{"compound": "step HBr* → Br* + H* on HfSi(210) (Si termination, axes b < c < a)", "method": "r2SCAN+rVV10//rev-vdW-DF2", "remark": "not checked against measurements", "ΔEr (each adsorbed species calculated separately) [eV]": -1.53}
{"compound": "Si₃H₈* ⟶ SiH₃SiH₂* + SiH₃* on Ni/Si-terminated NiSi(111) with a CO areal density of 8.6 per nm²", "system": "1.16 nm² cell", "method": "rev-vdW-DF2", "remark": "not checked against measurements; the surface itself rearranges; the layer rearranges into a higher form than its reference, and a lower one may exist", "ΔEr (each adsorbed species calculated separately) [eV]": 0.12}